HgPtCl6 [C2/c] by r²SCAN+rVV10 -> principal EFG component V_zz at the Hg site -14.2 ×10²¹ V/m², EFG asymmetry (Hg) 0.63, Hg NQCC (absolute value) 133 MHz, highest nuclear quadrupole resonance frequency of mercury 70.9 MHz
intermetallic NiPdPt2 [P4/mmm, #123] by r2SCAN -> principal EFG component V_zz at the Pd site -0.09 ×10²¹ V/m²
Rb5AuOBr2 [Cmcm, #63] by r²SCAN+rVV10 -> principal EFG component V_zz at the Au site -6.97 ×10²¹ V/m², EFG asymmetry (Au) 0.19, Au NQCC (absolute value) 92.1 MHz, highest nuclear quadrupole resonance frequency of gold 46.4 MHz
Nb4AuSiC2 [P-6m2] by r2SCAN -> principal EFG component V_zz at the C site -0.09 ×10²¹ V/m²